Computed values

| Formula | Symmetry | Method | Result |
|---|---|---|---|
| Cr3MoN | Pm-3m | r²SCAN | distance between the nearest chromium and nitrogen atoms 1.94 angstrom; distance between the nearest molybdenum and chromium atoms 2.74 angstrom |
| Cu6InY12 | Im-3 | r²SCAN | Cu–Cu nearest-neighbor distance 2.42 angstrom; distance between the nearest yttrium and copper atoms 2.73 angstrom; distance between the nearest yttrium and indium atoms 3.49 angstrom |
| CaLaAgSe3 | Cmcm | r2SCAN+rVV10 | distance between the nearest silver and selenium atoms 2.61 angstrom; distance between the nearest calcium and selenium atoms 2.98 angstrom; distance between the nearest lanthanum and selenium atoms 3.00 angstrom |
| NiNp3O10 | P-1 | r²SCAN | distance between the nearest neptunium and oxygen atoms 1.82 angstrom; distance between the nearest nickel and oxygen atoms 1.97 angstrom |
| Cu2Ga4Hf3 | C2/m | r²SCAN | distance between the nearest copper and gallium atoms 2.37 angstrom; distance between the nearest hafnium and gallium atoms 2.85 angstrom |
| C2O4Ti9 | P-3c1 | r²SCAN | distance between the nearest titanium and carbon atoms 2.07 angstrom; distance between the nearest titanium and oxygen atoms 2.09 angstrom |
| LuSi | Cmcm | r²SCAN | Si–Si nearest-neighbor distance 2.47 angstrom; distance between the nearest lutetium and silicon atoms 2.86 angstrom |
| BBaCuGdO5 | P4bm | r2SCAN+U | distance between the nearest boron and oxygen atoms 1.38 angstrom; distance between the nearest copper and oxygen atoms 1.92 angstrom; distance between the nearest gadolinium and oxygen atoms 2.43 angstrom; distance between the nearest barium and oxygen atoms 2.77 angstrom |
| CoMnO3 | C2/m | r2SCAN+U | distance between the nearest manganese and oxygen atoms 1.81 angstrom; distance between the nearest cobalt and oxygen atoms 1.92 angstrom |
| HoMnO6Te | C2/c | r2SCAN+U | distance between the nearest tellurium and oxygen atoms 1.89 angstrom; distance between the nearest manganese and oxygen atoms 1.94 angstrom; distance between the nearest holmium and oxygen atoms 2.24 angstrom |
| C8H14O8 | P-1 | r2SCAN+rVV10 | distance between the nearest hydrogen and oxygen atoms 0.98 angstrom; distance between the nearest carbon and hydrogen atoms 1.09 angstrom; distance between the nearest carbon and oxygen atoms 1.21 angstrom |
| In5Zn | P-6m2 | r²SCAN | distance between the nearest zinc and indium atoms 2.93 angstrom; In–In nearest-neighbor distance 3.31 angstrom |